a-SiO_x with x = 1.5 (simulation cell: Si44O66), one H2 molecule, passing through a ring of 8 Si and 7 O at one periodic cell's bottleneck, centred 1.86 Å from the nearest atom of the undisturbed structure, closest contact 2.23 Å between H of the gas and O of the glass | PBE0-D3(BJ) on r2SCAN+rVV10 geometries (remark: not checked against measurements; the glass is a bond-switching model) | barrier to permeation (highest point of the easiest path through the glass, relative to the free gas): 0.64 eV | barrier to diffusion (highest point of the easiest path through the glass, relative to the lowest site): 0.81 eV
N vacancy near the interface of SiO2 on the polar faces of GaN, 5.9 Å into GaN from interface 2, N-polarity (000-1) face of GaN touching SiO2, 4 bonds to Ga | TASK (remark: one site in one model; the same calculation in HSE06 missed its lab check) | effective correlation energy U (charge +1): 2.69 eV | effective correlation energy U (charge 0): 0.05 eV
amorphous phase of InGaZnO4 (270 K/ps quench), Ga atom (with a share of the trapped electrons; neighbours O at 1.85, 1.92 and 1.96 Å; nearest metal In at 2.76 Å; 1.69 Å from the defect) at an O vacancy (charge 0; the missing O was bonded to 1 In, 1 Ga and 2 Zn; nearest metals Ga at 1.7 Å, In at 1.8 Å, Zn at 2.5 Å, Zn at 2.6 Å and Ga at 3.4 Å) | HSE06 ΔSCF on r2SCAN geometries (remark: not checked against measurements; a learned potential made the glass) | core-level Ga 2p binding-energy shift (relative to its element's mean in the defect-free film): -0.50 eV
amorphous SiO2 with 4.1 OH per nm², reaction O-H* + RuCp2 → O-Ru(C5H5)* + CpH (RuCp2 = bis(cyclopentadienyl)ruthenium), 1.45 nm² cell, gas at 10 Pa | transition-state theory on HSE06-D3(BJ)//r2SCAN+rVV10 (remark: r2SCAN+rVV10 missed its lab check on sticking probabilities; includes a surface proton's move; one patch of a glass that a learned potential made; the adsorbed and transition states count from slightly different forms of the surface; the reference surface relaxed to a lower form; the slab has a lower form) | log10 of the net rate per site in s⁻¹, ignoring competing reactions (150 °C): -14.0 | log10 of the net rate per site in s⁻¹, ignoring competing reactions (250 °C): -10.5 | log10 of the net rate per site in s⁻¹, ignoring competing reactions (350 °C): -8.2 | log10 of the net rate per site in s⁻¹, ignoring competing reactions (450 °C): -6.7
SiF4 adsorbed on hydroxylated hexagonal La2O3(0001) with 10.0 OH per nm², molecular adsorption, coverage 0.83 nm⁻² | RPBE-D3//r2SCAN+rVV10 (remark: not checked against measurements; one of several forms of this termination; the surface is metastable, as it has a lower form; a bond of the surface opens) | adsorption energy (negative if bound): -1.84 eV
atomic N adsorbed on fluorinated monoclinic HfO2(-111), with 18.3 F per nm², surface concentration 0.76E14 cm-2 | r2SCAN+rVV10 (remark: the surface is metastable, as it has a lower form; a bond of the surface opens) | shortest bond from adsorbate N to surface Hf: 2.16 Å | shortest bond from adsorbate N to surface O: 1.35 Å
amorphous phase of In-Ga-Zn-O with 3:1:2 cation stoichiometry, In atom (bonded to 6 O; to 5 O without the defect; 3.66 Å from the defect) at interstitial H (charge +1; as a hydroxyl; nearest metals In at 2.6 Å, In at 2.6 Å, In at 2.7 Å, In at 3.1 Å and In at 3.3 Å) | r2SCAN (remark: such values missed their lab check, which had only other elements; a learned potential made the glass) | quadrupole coupling C_Q of ¹¹⁵In: 321 MHz | field-gradient asymmetry η: 0.47
surface reaction *HF → *F + *H on the Mo(110) surface already carrying 7.1 fluorine atoms per nm², surface cell area 1.12 nm² | rev-vdW-DF2 (remark: not checked against measurements; the layer rearranges into a higher form than its reference, and a lower one may exist; an adsorbed state may be short-lived) | reaction energy (each species adsorbed separately): -1.12 eV
CF2 on the 2×1 reconstructed Si(100) surface terminated by one Cl per dimer atom, molecular adsorption, coverage 0.85 nm⁻² | r2SCAN+rVV10 (remark: not checked against measurements; at best metastable, as a reacted form is lower in r2SCAN+rVV10) | adsorption energy (negative if bound): -0.14 eV
clean ruthenium (0001) surface, reaction [C2H5S]* + HfCl4 → Cl* + [C2H5S]HfCl3 at a full inhibitor layer of ethanethiol (bound by EtSH → C2H5S* + ½ H2; 6.3 per nm²), 1.57 nm² supercell | r2SCAN+rVV10 (remark: not checked against measurements) | reaction energy (from the separated reactants to the separated products): 0.95 eV
S segregant at the coincidence interface between Cu(111) and β-Si3N4(0001), area per solute 0.50 nm², supercell with 9:1 surface cells, rotation angle 0°, in-plane strains in Si3N4 of -0.3% and -0.3% | PBEsol (remark: not checked against measurements; an idealized interface, with no sites tried inside the Si3N4) | segregation energy from a substitutional site in bulk Cu (negative if bound) (most stable site): -0.55 eV
the aqueous cleavage of the Ge-Ge bond of GeH(GeH3)(OH)-GeH3 (a cluster model of germanium) by OH⁻, 3 further explicit waters, etchant at 1 mol/L, associative path | ωB97M-V/SMD//B3LYP-D4 (remark: this method missed its lab check) | electronic energy of the product complex relative to the separated reactants: -43.4 kJ/mol